Simulation summary

compound  case  method  remark  result
slab model of the orthorhombic Pca21 ZrO2 (101) surface (free-standing, 8 cation layers)  polar c direction, ε_∥ = +1.5% (biaxial), both faces bare  one-shot HSE06 on r2SCAN+rVV10 orbitals and geometries  this method missed its lab check; it may have no barrier to the lower form; only metastable; the k-mesh can miss a band edge  IE from the bulk valence band edge (P⁺ face) 6.61 eV; ionization energy (IE) from the bulk VBM at the face with negative polarization charge 7.87 eV
antipolar Pbca Hf0.5Zr0.5O2 (100) slab in vacuum (4 cation layers)  bare slab with cations ordered in alternating Hf and Zr planes, Miller indices for a 10.0 × 5.2 × 5.1 Å cell  HSE06 on r2SCAN+rVV10 geometries  not checked against measurements; the k-mesh can miss a band edge  ionisation energy I (mean of top and bottom faces) 8.13 eV; mean electron affinity of the two faces 2.88 eV; theoretical VBM–CBM gap (counting any surface states) 5.25 eV
free-standing HfO2 slab (parent phase: monoclinic P21/c, orientation: (001), cation layers: 8)  lateral cell dimensions optimized, as-cut areas used, no adsorbates  r2SCAN+rVV10  not checked against measurements; the k-mesh can miss a band edge  ionisation energy I (mean of top and bottom faces) 7.73 eV; mean electron affinity of the two faces 3.28 eV; theoretical VBM–CBM gap (counting any surface states) 4.46 eV